DFT results

Compound & Symmetry & System & Functional & Remark & Result \\
\hline
TiPtTe₄ & P-3m1, trigonal & substitutional Sb impurity at the Te site (next to 3 Ti), 1 out of 16 & r2SCAN+D3(BJ) & doubtful & N(E) within ~0.4 eV of E_F 0.346 states/eV per atom \\
Ba₂IrAl & R3m, rhombohedral & - & DFT-HSE06 & - & N(E) within ~0.4 eV of E_F 0.786 states/eV per atom \\
BaCaLaN2 & P2/m & - & vdW-DF-cx & - & N(E) within ~0.4 eV of E_F 0.282 states/eV per atom \\
TiMnAl2 & P4/mmm & neutral C interstitial, 32-atom cell & DFT-r2SCAN & - & N(E) within ~0.4 eV of E_F 0.568 states/eV per atom; spin polarisation of the electronic states near the Fermi level -14.91 %; net spin magnetic moment per cell 29.04 μ_B; maximum local spin moment 3.186 μ_B \\
Hf₂ZrV₂Se₁₀ & C2/m, monoclinic & substitutional P impurity at the Se site (next to 2 Hf and 1 V), 10% P doping & rVV10 & - & N(E) within ~0.4 eV of E_F 0.456 states/eV per atom; spin polarisation of the electronic states near the Fermi level 44.44 %; net spin magnetic moment per cell 1.152 μ_B; maximum local spin moment 1.177 μ_B \\
HfZr₇N₈ & P-6m2, hexagonal & substitutional O impurity at the N site (site 1 of 4), 4.17% O doping & HSE12s & - & N(E) within ~0.4 eV of E_F 0.221 states/eV per atom \\
ScPt₉Sn₂ & P4/mmm, tetragonal & neutral antisite Sc on the Sn sublattice, 24-atom supercell & DFT-r2SCAN & - & N(E) within ~0.4 eV of E_F 0.494 states/eV per atom \\
HfZrAu₂ & P4mm, tetragonal & neutral Hf vacancy, 32-atom supercell & DFT-PBEsol & - & N(E) within ~0.4 eV of E_F 0.613 states/eV per atom \\
V₃CrSe₈ & R-3m, rhombohedral & - & r2SCAN+rVV10 & - & N(E) within ~0.4 eV of E_F 0.515 states/eV per atom; spin polarisation of the electronic states near the Fermi level 75.03 %; maximum local spin moment 2.793 μ_B \\
VWTaC₃ & P3m1, trigonal & - & r2SCAN-L & - & N(E) within ~0.4 eV of E_F 0.506 states/eV per atom \\
YPt₂Ge₂ & Cmme, orthorhombic & substitutional As impurity at the Ge site (4-fold site), 1 out of 12 & DFT-HSE06 & - & N(E) within ~0.4 eV of E_F 0.417 states/eV per atom \\
Ti₄TaN₄ & I4/m, tetragonal & neutral Ta vacancy, 36-atom supercell & MS0 & - & N(E) within ~0.4 eV of E_F 0.364 states/eV per atom \\